Simulation summary

Compound & Theory & Remark & Result \\
\hline
In0.8125Ga0.1875P/Cd0.875Mg0.125S0.8125Te0.1875, strained to InP (110) & HSE06 with spin–orbit coupling & - & VBM of the first layer relative to the second layer 0.515 eV; computed band gap E_g of the first layer 1.31 eV; computed band gap E_g of the second layer 1.78 eV \\
cubic TiN(100)/cubic CdSe(100) & r2SCAN+rVV10 with HSE06 band edges & this method failed a lab check: a barrier's change between two metals on one substrate & Schottky barrier Φ_n -0.362 eV; Schottky barrier Φ_p 1.75 eV \\
cubic BAs(110)/perovskite CaSnO3(001) heterojunction & r2SCAN+rVV10 with HSE06 band edges & - & VBM of the film relative to the substrate 4.22 eV; CBM of the film relative to the substrate 1.77 eV \\
tetragonal BaO2(110)/rhombohedral RbSmO2(10-14) junction & r2SCAN+rVV10 & - & ideal work of separation (W_sep) 0.560 J/m2; minimum distance across the interface d_min 2.82 angstrom; potential step due to the interface dipole -0.144 eV \\